r2SCAN+rVV10 gives GaP(110) [F-43m] grown on BeS(110) [F-43m] a work of separation of 0.303 J/m², a shortest distance across of 2.19 Å and an interface dipole of 0.170 eV.

r2SCAN+rVV10 predicts that P-3m1 Ba5Ta4O15(0001) on P63/mmc MoSe2(0001) has a work of separation of 0.383 J/m², a shortest distance across of 3.47 Å and an interface dipole of -0.419 eV.

r2SCAN+rVV10 predicts that Pb(001) on Ta-ended TaN(0001) (ε-TaN structure) has a work of separation of 2.97 J/m², a work of adhesion (at most twice the metal's surface energy) of 0.933 J/m², a contact angle of 0 degrees and a spacing of 2.08 Å.

r2SCAN+rVV10 predicts that MoS2(0001) [P63/mmc] grown on LaCuOS(001) [P4/nmm] has a work of separation of 0.796 J/m², a shortest distance across of 2.19 Å and an interface dipole of 0.158 eV.

r2SCAN+rVV10 predicts that P63/mmc Hf2S(10-10) on Cm B4C(010) (remark: this method failed a lab check: work of separation) has a work of separation of 3.16 J/m².

r2SCAN+rVV10 gives YB6(110) [Pm-3m] grown on Hf(10-11) [P63/mmc], coincidence cell 4 a work of separation of 5.12 J/m², a shortest distance across of 2.34 Å and a contact potential of 1.53 eV.

r2SCAN+rVV10 gives Nb5B6(010) [Cmmm] grown on NbRh3(110) [Pm-3m] a work of separation of 5.22 J/m², a shortest distance across of 2.28 Å and a contact potential of -0.155 eV.

r2SCAN+rVV10 gives Mn3Ga(112) [I4/mmm] grown on CaGa4O7(100) [C2/c] (remark: this method failed a lab check: work of separation) a work of separation of 1.70 J/m².

r2SCAN+rVV10 gives C2/m CuAl(10-1) on Fddd TiSi2(001) a work of separation of 2.82 J/m², a shortest distance across of 2.33 Å and a contact potential of 0.845 eV.

r2SCAN+rVV10 gives Fm-3m Rb2PtCl6(110) on F-43m InP(110) a work of separation of 0.368 J/m², a shortest distance across of 2.10 Å and an interface dipole of 0.468 eV.

r2SCAN+rVV10 gives CoSi2(111) [Fm-3m] grown on InGaO3(0001) [P63/mmc] (remark: this method failed a lab check: work of separation) a work of separation of 1.84 J/m².

r2SCAN+rVV10 gives Rb2HgO2(101) [I4/mmm] grown on Li3P(10-10) [P63/mmc], coincidence cell 2 a work of separation of 0.624 J/m², a shortest distance across of 1.87 Å and an interface dipole of -1.21 eV.